formula, system, functional, remark, "Fermi-contact term A_iso for Sb-121, atom of highest spin density, q = -1 [MHz]"
a Si dangling bond (backed by two Si and one O) with Sb in place of the Si near the interface of Al2O3 on Si(001), "0.6 Å into the Si from interface 2, the lower (001) face of Si against Al2O3", HSE06, one site in one model; this method missed its lab check, -75.6